formula  symmetry  case  theory  remark  result
Mo4VSi3  I4/mcm, no. 140  -  DFT-r2SCAN  -  E_f -0.48 eV/atom
PbGa5  Cmmm, no. 65  -  DFT-r2SCAN  -  density 7.45 g cm⁻³; E_compound − E_competing phases 190 meV/atom; cohesion energy 2.65 eV/atom; DOS at the Fermi level 0.39 per eV per atom
Zn2Mg6La  P4/mmm, no. 123  (112)-oriented surface  DFT-r2SCAN  on (112), next to La, Mg and Zn  dissociative chemisorption energy of H2 with fragments on neighbouring sites at the r²SCAN level -0.86 eV
Cu2IrHf3  P-3m1, no. 164  -  DFT-r2SCAN  -  E_f -0.49 eV/atom
OsW2B2  Pnnm, no. 58  (110)-oriented surface  DFT-r2SCAN  -  E_surf 2.99 J m-2
CsCl-type AgLi  Pm-3m, no. 221  -  DFT-r2SCAN  -  G-modulus 13 GPa; modulus of elasticity in tension 34 GPa
Lu7Nb8WC16  P-1  -  DFT-r2SCAN  -  calculated Eg 0.00 eV
Lu3Sc2Te7  C2/m  -  DFT-r2SCAN  -  weighted surface energy of the Wulff shape 0.43 J m-2; Wulff area ratio A_{hkl}/A_total for the dominant form 37 %; equilibrium crystal shape (ECS) flatness 1.216; equilibrium crystal shape (ECS) elongation 1.06; Wulff shape sphericity Ψ 0.88; energy of formation for a particle 5 nanometres in size -1.327 eV/atom
hexagonal Rb3Bi  P63/mmc  (20-21) surface  r2SCAN+rVV10  may be polar  E_surf 0.28 J m-2
Pt8CaBa7Te8O48  P312, no. 149  -  r2SCANh  -  E_f -1.54 eV/atom
Ag6RbTe2  P4/mmm, no. 123  -  r2SCAN+rVV10  -  E_f -0.26 eV/atom
Al2GaInO6  Pna21, no. 33  -  DFT-r2SCAN  -  calculated minimum direct band gap 3.58 eV